Calculated properties

According to r2SCAN+rVV10 with HSE06 band edges, F-43m SiC(110) on I4/mmm Ca4As2O(101), fit 3 has a VBO (film relative to the substrate) of -1.65 eV and a CBO (film relative to the substrate) of -1.28 eV. At the r2SCAN+rVV10 level, Fd-3m C(100) on Fm-3m K2SnCl6(100), fit 2 shows a work of separation of 0.221 J m-2, a minimum atom–atom distance between film and substrate of 3.09 Å and a potential step due to the interface dipole of 0.507 eV. At the r2SCAN+rVV10 level, cubic CaS(100) on top of tetragonal Ca$_{4}$As$_{2}$O(001) shows a work of separation of 0.506 J m-2, a minimum atom–atom distance between film and substrate of 2.93 Å and a potential step due to the interface dipole of -0.260 eV. According to r2SCAN+rVV10, fcc Pb(110) on top of zircon-type ZrSiO$_{4}$(110) (remark: this method failed a lab check: work of separation) has a work of separation of 0.318 J m-2. At the r2SCAN level, tetragonal TaRu (partner: MgO(001)) shows an adhesion energy per unit area on MgO(001) from r2SCAN DFT of 2.08 J m-2 and a wetting ratio on MgO(001) (r2SCAN) of 0.34. At the a dielectric-dependent hybrid with spin–orbit coupling level, the K$_{x}$Na$_{1-x}$TaO$_{3}$ (x = 0.5)/CaHf$_{x}$Sn$_{1-x}$O$_{3}$ (x = 0.25) heterojunction, strained to SrTiO$_{3}$ (001) (remark: this method failed a lab check: barrier for electrons) shows a CBO (second layer relative to the first layer) of 1.48 eV. According to r2SCAN+rVV10, orthorhombic Y$_{3}$Ge$_{5}$(011) on top of cubic GaAs(100) has a minimum atom–atom distance between film and substrate of 2.63 Å and a potential step due to the interface dipole of -1.66 eV. At the r2SCAN+rVV10 level, tetragonal LiOH(001) on top of anti-Ruddlesden–Popper Ca$_{4}$Bi$_{2}$O(001) shows a work of separation of 0.543 J m-2, a minimum atom–atom distance between film and substrate of 2.45 Å and a potential step due to the interface dipole of -3.26 eV. According to r2SCAN+rVV10 with HSE06 band edges, M-LiTa$_{3}$O$_{8}$(010) on top of hexagonal ZnO(10$\bar{1}$0) has a VBO (film relative to the substrate) of -1.57 eV and a CBO (film relative to the substrate) of 0.814 eV. At the r2SCAN+rVV10 level, Cmcm TiSi2(010) on P-421m BaSe3(001) shows a minimum atom–atom distance between film and substrate of 2.46 Å and a potential step due to the interface dipole of -1.18 eV. At the r2SCAN level, UNiAs$_{2}$ (P4/nmm) shows a first-step mass gain due to Mg uptake of 4.1 %. According to r2SCAN with HSE06 band edges, the PtRu/HfO$_{2}$ interface (remark: a learned potential made the glass; doubtful) has a p-type barrier height of 3.10 eV. According to r2SCAN+rVV10, I41/amd Sn(100) on Pm-3m Sr3SnO(110) has a work of separation of 1.18 J m-2, a minimum atom–atom distance between film and substrate of 2.86 Å and a V$_{CPD}$ of 2.16 eV. At the r2SCAN+rVV10 level, fcc Pd(100) on top of orthorhombic Bi$_{2}$GeO$_{5}$(110) (remark: this method failed a lab check: work of separation) shows a work of separation of 1.26 J m-2. At the r2SCAN+rVV10 with HSE06 band edges level, monolayer MoS2 on Ir(100) (remark: this method failed a lab check: a barrier's change between two contacts, against spectra) shows an n-type barrier height of 0.855 eV and a p-type barrier height of 1.22 eV. At the r2SCAN+rVV10 with HSE06 band edges level, face-centered cubic Ag(100) deposited on cubic SrTiO$_{3}$(100) (remark: this method failed a lab check: a barrier's change between two metals on one substrate) shows an n-type barrier height of 0.201 eV and a p-type barrier height of 3.13 eV. At the r2SCAN+rVV10 level, tetragonal CoPt(001) on top of SnSe(010) [Cmcm] shows a minimum atom–atom distance between film and substrate of 2.34 Å and a potential step due to the interface dipole of 0.398 eV. At the r2SCAN+rVV10 level, Fm-3m CaF2(110) on F-43m AlP(110) shows a work of separation of 1.26 J m-2, a minimum atom–atom distance between film and substrate of 1.82 Å and a potential step due to the interface dipole of -3.14 eV. At the r2SCAN+rVV10 level, F-43m HfPdSn(110) on Fm-3m Na2O(110) shows a work of separation of 2.06 J m-2, a minimum atom–atom distance between film and substrate of 1.92 Å and a potential step due to the interface dipole of 2.93 eV. At the r2SCAN level, amorphous SiO2/HfO2 with an oxide layer of 75% Be and 25% Sc (remark: a learned potential made the glass) shows a ΔV$_{T}$ of 0.051 V, a thickness increase of 1.36 Å and a per-cation energy referenced to the corresponding crystalline oxide of 0.407 eV. According to HSE06 with spin–orbit coupling, the GaAs/In$_{0.375}$Ga$_{0.625}$As$_{0.25}$P$_{0.75}$ heterojunction, strained to GaAs (001) has a CBO (second layer relative to the first layer) of 0.0890 eV, a VBO (first layer relative to the second layer) of 0.304 eV, a computed E$_{g}$(first layer) of 1.30 eV and a computed E$_{g}$(second layer) of 1.70 eV. At the r2SCAN+rVV10 level, Fm-3m ScB12(100) on Pnma NiSi(001) shows a work of separation of 3.27 J m-2, a minimum atom–atom distance between film and substrate of 1.95 Å and a V$_{CPD}$ of 0.259 eV. According to r2SCAN+rVV10 with HSE06 band edges, Pnma Sr3GeO(001) on P2/c MgWO4(110), fit 2 has a VBO (film relative to the substrate) of 4.69 eV and a CBO (film relative to the substrate) of 0.539 eV. At the r2SCAN level, B2 RhGa shows a bulk modulus B$_{0}$ of 211 GPa. At the r2SCAN+rVV10 level, cubic InSb(111)A on top of trigonal CaMg$_{2}$N$_{2}$(0001) shows a work of separation of 0.775 J m-2, a minimum atom–atom distance between film and substrate of 2.31 Å and a potential step due to the interface dipole of 1.29 eV. At the r2SCAN+rVV10 level, Pnma PtSi(100) on P63/mmc Ru(0001) shows a work of separation of 4.13 J m-2, a minimum atom–atom distance between film and substrate of 2.26 Å and a V$_{CPD}$ of -0.0246 eV. At the r2SCAN+rVV10 level, hexagonal Hf$_{2}$S(0001) on top of rhombohedral KHoS$_{2}$(10$\bar{1}$4), coincidence cell 4 shows a minimum atom–atom distance between film and substrate of 2.62 Å and a potential step due to the interface dipole of 2.02 eV. According to r2SCAN+rVV10, P63/mmc Tb(0001) on P-1 HfZrO4(110) [baddeleyite (110)] (remark: this method failed a lab check: work of separation) has a work of separation of 1.98 J m-2. According to r2SCAN+rVV10, rutile IrO$_{2}$(110) on top of hexagonal WN(10$\bar{1}$0) has a work of separation of 1.91 J m-2, a minimum atom–atom distance between film and substrate of 1.94 Å and a V$_{CPD}$ of 0.994 eV. According to r2SCAN+rVV10, a Rh(111) coating on Zr-terminated SrZrO$_{3}$(101) has an interfacial distance of 2.12 Å. According to r2SCAN+rVV10 with HSE06 band edges, orthorhombic PtGeSe(010) on top of spinel ZnCr$_{2}$O$_{4}$(100) has a VBO (film relative to the substrate) of 2.02 eV and a CBO (film relative to the substrate) of -1.33 eV. At the r2SCAN level, a Na/AlGaSb$_{2}$(001) Schottky junction shows a specific interface energy γ$_{i}$ of -1.22 J m-2.